Computed values

Q: What does DFT-PBE give for the strontium titanium hafnium oxide Sr$_{3}$Ti$_{2}$HfO$_{9}$ [No. 123] (+1.5% equibiaxial strain in (001))?
A: The electron effective mass is 0.68 m_e.

Task: estimate the DFT-PBE result for a free-standing 2D crystal of ordered Sn$_{0.5}$Ge$_{0.5}$O.
Answer: electron effective mass 0.98 m_e

Task: estimate the WC result for PbCdS2 [P3m1] (at 1.5 GPa).
Answer: electron effective mass 0.39 m_e

Task: estimate the PBEsol+U result for PZT 50/50 (Pb$_{2}$ZrTiO$_{6}$) [No. 25].
Answer: electron effective mass 0.33 m_e

Q: What does DFT-PBEsol give for Ga$_{3}$PAs$_{2}$ [No. 156]?
A: The electron effective mass is 0.06 m_e.

Q: What does DFT (r2SCAN) give for scandium aluminate (ScAlO$_{3}$) [No. 148]?
A: The electron effective mass is 2.71 m_e.

Task: estimate the DFT-PBE result for the lithium tantalum niobium oxide Li$_{2}$TaNbO$_{6}$ [No. 146] (remark: doubtful).
Answer: electron effective mass 1.43 m_e

Task: estimate the DFT-PBEsol result for MgS [P63mc] (+1% biaxial strain in the (0001) plane).
Answer: electron effective mass 0.25 m_e

Task: estimate the PBE+SOC result for the silver lithium selenide AgLi$_{3}$Se$_{2}$ [No. 166].
Answer: electron effective mass 0.46 m_e

Q: What does LDA (VWN) give for BN [Fmm2] (+2.4% uniaxial strain along [100])?
A: The electron effective mass is 0.48 m_e.

Task: estimate the DFT (LDA) result for ordered Sn$_{0.125}$Si$_{0.875}$C [No. 8] (uniaxial strain ε = -4.5% along [001]).
Answer: electron effective mass 0.35 m_e

Q: What does DFT-PBEsol give for the strontium magnesium titanium oxide SrMgTi$_{2}$O$_{6}$ [No. 121] (remark: doubtful)?
A: The electron effective mass is 1.48 m_e.

Q: What does GLLB-SC give for Tl$_{3}$AsS$_{3}$ [No. 160]?
A: The electron effective mass is 0.38 m_e.

Q: What does GLLB-SC give for WMo$_{3}$Se$_{5}$Te$_{3}$ [No. 156]?
A: The electron effective mass is 0.70 m_e.

Task: estimate the DFT (r2SCAN) result for the scandium indium gallium oxide ScIn$_{2}$GaO$_{6}$ [No. 146].
Answer: electron effective mass 0.31 m_e

Q: What does MS2 give for Rb$_{2}$Y$_{2}$S$_{3}$O [No. 6] (remark: doubtful)?
A: The electron effective mass is 0.63 m_e.